Formula  Space group  System  Functional  Substitutional energy [eV]
Pb7S2Se3Te2  P-1, no. 2  bismuth substitutional on selenium (BiSe) (site 1 of 2), 1 of 6 replaced  DFT-PBEsol  1.96
Mn3Cr3Te8  R-3m, no. 166  sulfur substitutional on tellurium (STe) (next to 3 Cr and 1 Mn), 1 of 16 replaced  DFT-r2SCAN  -0.62
AgNa4Cl5  C2/m, no. 12  tellurium substitutional on chlorine (TeCl) (site 2 of 3), 1 of 15 replaced  DFT-r2SCAN  3.99
Al3ZnSc2  R-3m, no. 166  hafnium substitutional on scandium (HfSc), 1 of 8 replaced  BEEF-vdW  0.21